Calculated properties

formula	space group	system	theory	result
orthorhombic ordered Si$_{0.5}$Ge$_{0.25}$Sn$_{0.25}$	Ama2	(100) surface plane, 10.0 Å layer with hydrogen surface passivation	HLE17	electron affinity χ 4.67 eV
Ru$_4$Ni$_3$	-	(100)-oriented slab, around 8 Å thick, {221} surface in the parent cubic setting	LDA	theoretical band gap 0.00 eV